Calculated properties

Crystal & Space group & System & Method & Volume [A^3/atom] \\
\hline
CsRbCu2Hf2N4 & I-42m & - & PBE & 19.4 \\
TaP (tantalum phosphide) & I4_1md & -4.5% [100] uniaxial strain & PBEsol & 15.3 \\